Simulation summary

Crystal, System, Theory, Remark, Energy difference between polarization states (up minus down) [J/m2]
short-circuited Ru/wz-AlN/Ru heterostructure with all layers (0001)-oriented, "8 cation planes thick, hcp Ru strained to fit the film, abrupt single-domain model, with 1/3 H added for each outermost cation at its top interface", RPBE on r2SCAN+rVV10 geometries, not checked against measurements, -0.40
short-circuited Al(001)/PbTiO3(001)/Al(001) capacitor with a tetragonal P4mm film, "16 cation planes thick, TiO2 bottom and PbO top terminations, fcc Al coherently strained to the film, atomically sharp monodomain model", PBEsol with a finer k-mesh on r2SCAN+rVV10 geometries, not checked against measurements; an electrode reconstructed, -0.37
wurtzite Al0.67Sc0.33N(0001) thin-film capacitor with its top and bottom Pt(111) electrodes shorted together, "8 cation planes thick, ordered alloy with zigzag chains of the rarer cation, fcc Pt strained to fit the film, abrupt single-domain model, with W in place of the metal of the electrode's first plane at its top interface", spin-polarized r2SCAN+rVV10 on geometries relaxed without spin, not checked against measurements; an electrode reconstructed, 2.13